Simulation summary

Within HSE, BaSm2CuO5 (Pnma) (on the r2SCAN+D4 structure) (remark: on the structure from r²SCAN+D4) is found to have an ε_inf of 4.32.
orthorhombic PrScO3 was studied in HSE, where its ε_inf equals 4.26.
Within BLYP, tremolite (Ca2Mg5Si8O22(OH)2) is found to have an ε_inf of 2.68.
Within HSE, Na2W2O7 (No. 64) is found to have an ε_inf of 2.91.
Within RPBE, livingstonite (HgSb4S8) (remark: it relaxed far from the starting structure) is found to have an ε_inf of 3.99. In the lab, it shows an electronic permittivity of 7 (livingstonite, 295 K).
Within PBE+D3, hexagonal perovskite Ba5Nb4O15 is found to have an ε_inf of 5.04.
Within BLYP, 1T-SnS2 (remark: it relaxed far from the starting structure) is found to have an ε_inf of 4.08. Experimentally, SnS2 (P-3m1) has an electronic permittivity of 5.7 (along c, infrared reflectivity).
Within r²SCAN+U with independent particles and r²SCAN+U's gap, Ba3Cr2O8 (No. 166) (geometry optimized at the r²SCAN+U level) is found to have an ε_inf of 5.14.